Simulation summary

With r2SCAN, we obtain for H on O's site in a stack of amorphous Ta2O5 between TiN(001) electrodes with 5.2 more O per nm² (2.3 Å from the electrode's outer plane at interface 1, at a site bonded to 1 Ta + 1 Ti, 8.6×10¹³ per cm²) (remark: one site in one model; the defect moves or rebonds away from this site) a ΔN_Bader of the electrode due to the defect (positive for electrons gained) of 1.14, a nearest-neighbor distance of the H atom, to O of 0.970 Å and a net Bader charge of the H atom of 0.58 e.
Calculations on the Sc-for-Hf substitution in a metal-insulator-metal structure of monoclinic HfO2(010) with Mo(110) contacts and 5.6 nm⁻² of excess O (3.2 Å from the electrode's outer plane at interface 1, in the monoclinic HfO2, at a site bonded to 7 O, 9.4×10¹³ per cm²) with PBEsol (remark: one site in one model) yield a ΔN_Bader of the electrode due to the defect (positive for electrons gained) of -0.33 and a net Bader charge of the Sc atom of 2.03 e.
Calculations on Al on Hf's site in a stack of amorphous HfO2 between TiN(001) electrodes (3.2 Å from the electrode's outer plane at interface 1, in the amorphous HfO2, at a site bonded to 1 N + 5 O, 8.6×10¹³ per cm²) with HSE06 (remark: one site in one model; the defect moves or rebonds away from this site) yield a ΔN_Bader of the electrode due to the defect (positive for electrons gained) of -0.49 and a net Bader charge of the Al atom of 2.57 e.
With LAK, we obtain for H replacing O in a stack of amorphous HfO2 and amorphous SiO2 between TiN(001) electrodes, O excess 1.7 nm⁻² (10.9 Å from the electrode's outer plane at interface 1 (with the amorphous HfO2) and 1.3 Å from the boundary between the oxides, in the amorphous HfO2, at a site bonded to 3 Hf, 8.6×10¹³ per cm²) (remark: one site in one model; another charge is nearly as low; unstable Bader basins) a ΔN_Bader of the electrode due to the defect (positive for electrons gained) of -0.42 and a net Bader charge of the H atom of -0.57 e.